DFT results

ZnAl₂SnP₄ in I4̄2m / r2SCAN / lattice thermal conductivity in its best direction at 300 K by the Boltzmann equation in r2SCAN 37.25 W/(m K)